DFT results

Task: estimate the PBEsol on r2SCAN+rVV10 geometries result for Al_Zn substitutional defect at the 180° DW on (101̄0) in wz-ZnO (zigzag IDB* wall, defect charge q = +1, A_wall = 101 Å² per defect) (remark: not checked against measurements; uncorrected for its images' field, which can attract the wall).
Answer: defect–wall interaction energy, with attraction counted as positive 0.114 eV and defect energy offset between the two domains, magnitude 0.001 eV

Task: estimate the PBEsol result for the P21/c monoclinic phase of ZrO₂ with Ca dopants at 6.25% of cation sites and charge-neutralizing O vacancies at 3.12% of sites (epitaxially strained to the (001) plane of the polar phase at -2% biaxial strain, in its own lowest-energy orientation, single Zr₃₀Ca₂O₆₂ SQS) (remark: not checked against measurements).
Answer: smallest pseudocubic lattice constant 4.977 Å, middle pseudocubic lattice parameter 5.102 Å and longest edge of the pseudocubic cell 5.430 Å

Task: estimate the r2SCAN result for oxygen vacancy near the Al₂O₃/Si(001) interface (2.8 Å into the amorphous Al2O3 from interface 1, the upper (001) face of Si against Al2O3, at a site bonded to 3 Al, Fermi level at the VBM of Si, against O2 molecules) (remark: one site in one model; not checked against measurements).
Answer: formation energy, charge state 0 6.78 eV

Task: estimate the DD-RSH-CAM result for Bi_Si in 4H-SiC (Wyckoff 2b site, 4-fold coordinated by C, mean neighbour distance 1.89 Å).
Answer: Bi–C nearest-neighbour bond length for charge +1 2.12 Å and Bi dopant offset from the lattice site at q = +1 0.00 Å

Task: estimate the optB88-vdW//rev-vdW-DF2 result for SiH2CH3 adsorbed on Si-terminated C49-TiSi2(021) (axes a < c < b) (remark: the same calculation in rev-vdW-DF2 missed its lab check).
Answer: ΔE_f (vs. CH₄(g), SiH₄(g), H₂(g)) -0.78 eV

Task: estimate the HSE06 on r2SCAN geometries result for an O atom (bonded to 1 In, 1 Ga and 1 Zn; 3.02 Å from the defect) at interstitial H (charge +1; as a hydroxyl; nearest metals Ga at 2.5 Å, In at 2.6 Å, In at 2.8 Å, Zn at 2.8 Å and Ga at 2.8 Å) in amorphous InGaZnO₄ (remark: such values missed their lab check; a learned potential made the glass).
Answer: ¹⁷O quadrupolar coupling constant C_Q 4.51 MHz

Q: What does r2SCAN on r2SCAN+rVV10 geometries give for a surface Rh atom (bonded to 9 Rh, and to Mg of the adsorbate; level with the adsorbate-free surface's top heavy atom; one of 2 alike) beside intact adsorbed MgCp2 on bare Rh(111) slab (at a coverage of 1.01/nm²) (remark: partly dissociated, with a bond stretched by over 18%; at best metastable, as a reacted form is lower)?
A: The Rh Bader charge (ground state) is -0.29 e, the q_Bader(Rh) with the core hole (hole charge included) is -0.36 e and the range of initial-state Rh 3d5/2 core-level shifts among like atoms (max − min) is 0.07 eV.

Task: estimate the harmonic transition-state theory on RPBE//rev-vdW-DF2 result for the surface step NH₂* + O* → NH* + OH* on the Co/Si-terminated (110) face of CoSi₂.
Answer: log10 of the forward rate constant in site⁻¹ s⁻¹ at 200 °C and unit coverages 5.8, log10 of the forward rate constant in site⁻¹ s⁻¹ at 300 °C and unit coverages 7.0, log10 of the forward rate constant in site⁻¹ s⁻¹ at 400 °C and unit coverages 7.8 and common logarithm of the rate constant of the back reaction in s⁻¹ per site, at 300 °C and unit coverages 12.1

Q: What does r2SCAN+rVV10 on r2SCAN geometries give for interstitial Cu in amorphous Si₂N₂O (charge state 0, averaged over the lowest-energy site in each cell) (remark: not checked against measurements; a learned potential made the glass; charge or spin leaves the guest in some cells; an electronic state is unsure; the guest binds to a flaw of the glass in some cells)?
A: The insertion energy relative to bulk Cu is 1.95 eV and the solution energy with a gas-phase Cu atom as reference is -2.18 eV.

Task: estimate the ωB97M-V//ωB97X-D3(BJ) result for the gas-phase dissociative electron attachment e⁻ + Ti(NH2)3(NMe2) → Ti(NH2)2(NMe2)⁻ + NH2 (remark: not checked against measurements; a ground state's spin is unsure; spin-contaminated).
Answer: thermochemical reaction threshold ΔE(0 K) 3.65 eV

Q: What does DD-r2SCAN give for Ta_Ge in diamond-cubic Ge in #227 (energetically preferred configuration in each charge state)?
A: The charge-state -1 relaxation volume, Fermi level pinned to the valence band edge is 10.0 Å³, the charge-state -1 relaxation volume, Fermi level pinned to the conduction band edge is 2.3 Å³, the rate of change of the formation energy with equibiaxial tensile strain in (001), charge -1, Fermi level at the top of the valence band is -60 meV/% and the dE^f/dε under [110] uniaxial tension, charge state -1, E_F = E_V is -30 meV/%.

Task: estimate the DD-RSH-CAM result for Mgᵢ in diamond cubic Si in #227 (remark: a lower state may be missing; a further charge may be stable; this method missed its lab check).
Answer: highest stable charge q 2 e and lowest stable charge state 0.00 e

Task: estimate the PBEsol on rescaled r2SCAN geometries result for a free-standing 0.68 nm thick (110) film of Ir in Fm-3m (5 atomic layers, with 9.5 H atoms/nm² adsorbed in an ordered layer on the top face) (remark: this method missed its lab check on elements' work functions).
Answer: electron work function W, mean of the top and bottom sides 5.32 eV

Task: estimate the ωB97M-V//ωB97X-D3(BJ) result for the gas-phase dissociation InH2(OEt)⁻ → InH(OEt) + H⁻ (remark: not checked against measurements).
Answer: reaction energy for dissociation at 0 K 2.92 eV

Task: estimate the r2SCAN+rVV10//rev-vdW-DF2 result for IrH(PF₃)₃* → IrH(PF₃)₂* + PF₃* on Si-terminated IrSi(011) (lattice parameters b < a < c) (remark: the same calculation in rev-vdW-DF2 missed its lab check).
Answer: E_TS − E_IS, with the adsorbed reactant as initial state 1.08 eV

Q: What does HSE06//r2SCAN+rVV10 give for the removal of one surface atom as GaF3(g) on rearranged form of bare β-Ga2O3(010), after adsorbing 5.1 HF per nm² (1.37 nm² cell) (remark: not checked against measurements; a rebuilt layer, which a real surface needn't reach; an upper bound)?
A: The E_removal (easiest site found, any ligands from the surface) is 4.24 eV.

Task: estimate the r2SCAN+rVV10 result for the reaction Ru(tmm)(CO)3 → Ru(tmm)(CO)2* + CO* (Ru(tmm)(CO)3 = tricarbonyl(trimethylenemethane)ruthenium) at a full inhibitor layer of acetylacetone (enol) (bound by Hacac → C5H7O2* + ½ H2; 2.7 per nm²), less one molecule per cell, on Co(0001) (clean surface) (lateral cell area: 1.47 nm²) (remark: not checked against measurements; a higher saddle may lie on the way; from a constrained structure, not a true saddle).
Answer: energy of the transition state with respect to the separated reactants -1.49 eV, activation barrier relative to the adsorbed state 0.56 eV and ΔE_TS = E_TS(with inhibitor) − E_TS(without inhibitor), best site on each surface 1.19 eV

Task: estimate the optB88-vdW//rev-vdW-DF2 result for *Ru(CH₂CHCH) → *Ru + *CH₂CHCH on Ru(0001) (remark: this method puts whole depositions too far uphill).
Answer: reaction energy E_rxn, non-interacting separate adsorbates -0.10 eV

Task: estimate the PBE0-D3(BJ) result for the gas-phase reaction Sb(OiPr)3 → Sb(OH)(OiPr)2 + propene.
Answer: imaginary frequency of the transition state (absolute value) 1672 cm-1, interatomic distance between carbon and hydrogen in the transition state, for the bond that breaks 1.300 Å, interatomic distance between oxygen and carbon in the transition state, for the bond that breaks 2.071 Å and length of the incipient O-H bond at the first-order saddle point 1.358 Å

Q: What does ωB97X-D3(BJ) give for an intermediate formed when WF₆ undergoes gas-phase ligand exchange with AlCl₃ to yield WClF₅ and AlCl₂F (singlet state, old and new bonds both present)?
A: The entropy with respect to the infinitely separated reactants (298 K, 1 bar) is -154.2 J/(mol K) and the sum of Hirshfeld charges on the atoms of the first reactant is 0.04 e.

Q: What does rev-vdW-DF2//r2SCAN+rVV10 give for Pt(111) slab, initially bare, with H surface coverage of 15.0 atoms per square nanometre (lateral cell area of 0.80 nm²) (remark: a rebuilt layer, which a real surface needn't reach; r2SCAN+rVV10 missed its lab check on level shifts; r2SCAN+rVV10's magnetism here may be an artefact)?
A: The work function is 5.14 eV and the ΔΦ relative to the unmodified surface is -0.79 eV.

Q: What does transition-state theory on rev-vdW-DF2//r2SCAN+rVV10 (no better than guessing on published processes) give for the initial uptake of bis(ethylcyclopentadienyl)ruthenium after the inhibitor aniline (100 Pa; a layer with a one-molecule gap in each cell wherever it stays) on bare W(110) versus methylated amorphous SiO2 (a model of SiOCH), with 2.8 Si-CH3 and 1.4 OH per nm² (precursor at 10 Pa) (remark: this method missed its lab check on sticking probabilities; first steps on ideal surfaces, not a film's selectivity; one patch of a glass that a learned potential made; the limits are for a further step that takes 1 s or no time; the slab may have a lower form; this approach missed its lab check on selectivity; uptake on SiOCH is rough; uptake on W(110) may be too high)?
A: The lower bound on log10(r_uptake on W(110) / r_uptake on SiOCH) at 150 °C is 19.1 and the upper limit of log10 of the uptake rate on W(110) over that on SiOCH at 150 °C is 22.0.

Q: What does PBEsol + Boltzmann transport give for Mg₂Ni₃Si Laves phase (remark: the same calculation in r2SCAN missed its lab check)?
A: The a-axis electron mean free path at 295 K, ρλ/ρ_ph is 11.8 nm, the c-axis electron mean free path at 295 K, ρλ/ρ_ph is 13.0 nm, the current-weighted electron MFP along a at 295 K is 14.3 nm and the current-weighted electron MFP along c at 295 K is 14.5 nm.

Q: What does RPBE on r2SCAN geometries give for a primary knock-on nitrogen atom in N4 Si3 (β-Si₃N₄, PKA on a threefold axis and bonded to 3 Si, 182-atom supercell, 0 K, recoil away from one neighbor and ~3° off that bond axis, 58° from the direction to a bonded neighbor, 92° from the c axis, impact parameter 1.2 Å with the N atom 2.5 Å ahead, single trajectory, PKA energy 17.2 eV) (remark: not checked against measurements)?
A: The trajectory's peak potential energy above that of the defect-free crystal is 13.59 eV.